First-principles data

| formula | symmetry | theory | relative energy E_rel (reference: P21/c structure) [meV per atom] |
|---|---|---|---|
| ferroelectric orthorhombic HfO₂ | - | PET-OMat-S+D3(BJ) (machine-learned potential) | 19.95 |
| tetragonal WO₃ | P4/nmm, no. 129 | PBE | 4.27 |
| ZnGeN₂ | P3m1, no. 156 | MACE-MPA-0 (machine-learned potential) | 98.10 |